crystal  symmetry  case  method  remark  result
Sn$_2$HfGeN$_4$  #8  uniaxially strained by +3% along [010]  r²SCAN+D3(BJ)-ATM  without LO-TO splitting  highest optical phonon frequency at Γ 769 cm-1
ZrPtPb  F-43m  -  DFT (PBEsol)  -  orientationally averaged effective hole mass (harmonic average) 0.342 mₑ; polycrystalline shear modulus in the Voigt-Reuss-Hill approximation 57.86 GPa; Hill Young's modulus E$_H$ 152.0 GPa; C$_{11}$ 203.6 GPa; C$_{12}$ 101.8 GPa
Au$_2$Bi$_2$O$_2$SSe  #99  at the lattice parameters of Ag$_2$Bi$_2$O$_2$SSe  r²SCAN+D3(BJ)  -  calculated E$_g$^dir 0.632 eV
AgAlO2  P63/mmc  +2% biaxial strain in the (0001) plane  LDA (VWN)  -  calculated E$_g$^dir 2.572 eV
GaAl$_3$As$_2$BiSb  #8  -  DFT (PBEsol)  -  mean atomic volume 26 Å^3/atom
Mg$_2$PbSiAs$_4$  #82  -  DFT (PBEsol)  -  lowest Γ-point phonon frequency excluding acoustic modes (imaginary reported as negative) 53.20 cm-1
CaZn$_2$SeO$_6$  #148  at the lattice parameters of CaZn$_2$TeO$_6$  HSE06 hybrid DFT  -  calculated energy band gap 3.6 eV
HfPt$_3$S$_8$  #164  ε$_{biax}$ = +1.5% in the (0001) plane  r²SCAN+D3(BJ)  -  calculated E$_g$^dir 1.174 eV